First-principles data

Within DFT (PBEsol), Cd4HgSe2Te3 [Imm2] (+0.5% biaxial strain in the (100) plane) is found to have a longest distance from Hg to its first shell of neighbours of 2.810 Å and a strain normal to the (100) plane of -0.477 %.